Simulation summary

rev-vdW-DF2 run on OH/NH-terminated β-Si3N4(0001) (6.0 and 6.0 nm⁻², respectively), ordered monolayer of the aminosilane C15H35NSi (O-H* + R-SiMe2(NMe2) → O-SiMe2R* + HNMe2, R = undecyl), areal density 2 nm⁻², 1-molecule supercell (remark: not checked against measurements) finished: SAM formation energy per molecule vs the unfunctionalized surface and gas-phase precursor (negative if exothermic) = -1.54 eV, monolayer formation energy per unit area from the uncoated surface and the gas (negative if favourable) = -3.1 eV/nm²
rev-vdW-DF2 run on (111) face of bare gold, ordered monolayer of the carboxylic acid C19H38O2 (R-COOH → RCOO* + ½ H2, R = octadecyl), areal density 3.92 nm⁻², 2-molecule supercell (remark: not checked against measurements; without the herringbone reconstruction) finished: SAM formation energy per molecule vs the unfunctionalized surface and gas-phase precursor (negative if exothermic) = -1.18 eV, monolayer formation energy per unit area from the uncoated surface and the gas (negative if favourable) = -4.6 eV/nm², bare-surface work function Φ_0 = 5.49 eV
rev-vdW-DF2 run on bare Rh(111), ordered monolayer of the thiol C18H38S (R-SH → RS* + ½ H2, R = octadecyl), 5.36 molecules per nm², 1 per cell (remark: not checked against measurements) finished: SAM formation energy per molecule vs the unfunctionalized surface and gas-phase precursor (negative if exothermic) = -3.24 eV, monolayer formation energy per unit area from the uncoated surface and the gas (negative if favourable) = -17.4 eV/nm², bare-surface work function Φ_0 = 5.46 eV
rev-vdW-DF2 run on Si(100)-(2×1), with one H on each dimer atom, ordered monolayer of the alkene C8H8 (Si-H* + R-CH=CH2 → Si-CH2CH2R*, R = phenyl), 3.38 molecules per nm², 2 per cell (remark: not checked against measurements) finished: SAM formation energy per molecule vs the unfunctionalized surface and gas-phase precursor (negative if exothermic) = -1.60 eV, monolayer formation energy per unit area from the uncoated surface and the gas (negative if favourable) = -5.4 eV/nm²
BEEF-vdW on rev-vdW-DF2 geometries run on (0001) face of bare ruthenium, ordered monolayer of the thiol C2H6S (R-SH → RS* + ½ H2, R = ethyl), areal density 3.97 nm⁻², 1-molecule supercell (remark: not checked against measurements) finished: SAM formation energy per molecule vs the unfunctionalized surface and gas-phase precursor (negative if exothermic) = -1.83 eV, bare-surface work function Φ_0 = 5.23 eV
BEEF-vdW on rev-vdW-DF2 geometries run on α-cristobalite SiO2(101) with 4.9 Q³ silanols per nm², ordered monolayer of the silanetriol C6H8O3Si (O-H* + R-Si(OH)3 → O-Si(OH)2R* + H2O, R = phenyl), areal density 4.9 nm⁻², 2-molecule supercell (remark: not checked against measurements; the silanes aren't cross-linked; includes a rearrangement of the surface) finished: SAM formation energy per molecule vs the unfunctionalized surface and gas-phase precursor (negative if exothermic) = -0.42 eV
optB88-vdW on rev-vdW-DF2 geometries run on bare Cu(100), ordered monolayer of the amine C4H11N (R-NH2 → RNH2*, R = butyl), 4.51 molecules per nm², 2 per cell (remark: not checked against measurements; not every molecule is bonded to the surface) finished: SAM formation energy per molecule vs the unfunctionalized surface and gas-phase precursor (negative if exothermic) = -1.09 eV
BEEF-vdW on rev-vdW-DF2 geometries run on bare monoclinic HfO2(001) substrate, ordered monolayer of the thiol C8H18S (R-SH → RS* + H*, R = octyl, H* on a surface anion), areal density 2.53 nm⁻², 2-molecule supercell (remark: not checked against measurements; includes a rearrangement of the surface) finished: SAM formation energy per molecule vs the unfunctionalized surface and gas-phase precursor (negative if exothermic) = -1.58 eV
r²SCAN+rVV10 on rev-vdW-DF2 geometries run on bare monoclinic WO3(001), ordered monolayer of the alcohol C4H10O (R-OH → RO* + H*, R = butyl, H* on a surface anion), 1.84 molecules per nm², 1 per cell (remark: not checked against measurements; protons moved, so the layer isn't quite the equation's product) finished: SAM formation energy per molecule vs the unfunctionalized surface and gas-phase precursor (negative if exothermic) = -1.56 eV
BEEF-vdW on rev-vdW-DF2 geometries run on bare Pt(111), ordered monolayer of the thiol C8H18S (R-SH → RS* + ½ H2, R = octyl), 5 molecules per nm², 1 per cell (remark: not checked against measurements) finished: SAM formation energy per molecule vs the unfunctionalized surface and gas-phase precursor (negative if exothermic) = -1.39 eV, bare-surface work function Φ_0 = 5.92 eV
optB88-vdW on rev-vdW-DF2 geometries run on (110) face of bare molybdenum, ordered monolayer of the sulfonic acid C18H38O3S (R-SO3H → RSO3* + ½ H2, R = octadecyl), areal density 3.58 nm⁻², 1-molecule supercell (remark: not checked against measurements) finished: SAM formation energy per molecule vs the unfunctionalized surface and gas-phase precursor (negative if exothermic) = -4.62 eV
rev-vdW-DF2 run on bare rutile TiO2(110), ordered monolayer of the phosphonic acid C8H19O3P (R-PO(OH)2 → RPO3H* + H*, R = octyl, H* on a surface anion), areal density 3.49 nm⁻², 2-molecule supercell (remark: not checked against measurements; sensitive to the slab's thickness; protons moved, so the layer isn't quite the equation's product) finished: SAM formation energy per molecule vs the unfunctionalized surface and gas-phase precursor (negative if exothermic) = -2.93 eV, monolayer formation energy per unit area from the uncoated surface and the gas (negative if favourable) = -10.2 eV/nm²
rev-vdW-DF2 run on clean α-Al2O3(0001) surface, ordered monolayer of the alcohol C18H38O (R-OH → RO* + H*, R = octadecyl, H* on a surface anion), areal density 3.41 nm⁻², 2-molecule supercell (remark: not checked against measurements) finished: SAM formation energy per molecule vs the unfunctionalized surface and gas-phase precursor (negative if exothermic) = -3.15 eV, monolayer formation energy per unit area from the uncoated surface and the gas (negative if favourable) = -10.7 eV/nm²
r²SCAN+rVV10 on rev-vdW-DF2 geometries run on (110) face of bare tungsten, ordered monolayer of the alcohol C4H10O (R-OH → RO* + ½ H2, R = butyl), areal density 4.04 nm⁻², 2-molecule supercell (remark: not checked against measurements) finished: SAM formation energy per molecule vs the unfunctionalized surface and gas-phase precursor (negative if exothermic) = -1.94 eV, bare-surface work function Φ_0 = 5.02 eV
rev-vdW-DF2 run on bare Cu2O(111), ordered monolayer of the phosphonic acid C6H7O3P (R-PO(OH)2 → RPO3H* + H*, R = phenyl, H* on a surface anion), 3.23 molecules per nm², 1 per cell (remark: not checked against measurements; a non-stoichiometric surface may be more stable; includes a rearrangement of the surface) finished: SAM formation energy per molecule vs the unfunctionalized surface and gas-phase precursor (negative if exothermic) = -2.46 eV, monolayer formation energy per unit area from the uncoated surface and the gas (negative if favourable) = -7.9 eV/nm²
BEEF-vdW on rev-vdW-DF2 geometries run on (111) face of bare silver, ordered monolayer of the thiol C18H38S (R-SH → RS* + ½ H2, R = octadecyl), areal density 4.63 nm⁻², 1-molecule supercell (remark: not checked against measurements; without the metal adatoms that real thiolates bind) finished: SAM formation energy per molecule vs the unfunctionalized surface and gas-phase precursor (negative if exothermic) = -1.42 eV